Computed values

| compound | space group | system | functional | formation energy per atom [eV per atom] |
|---|---|---|---|---|
| Mn2CoSn | Imm2 | - | r²SCAN | -0.03 |
| monoclinic Co2Ga2GeO8 | C2/m | spin-unpolarized | r2SCAN+U | -1.65 |
| Cu8Si29Se11 | Pmm2 | - | r²SCAN | -0.14 |
| triclinic YScTe3Se | P-1 | - | r²SCAN | -1.39 |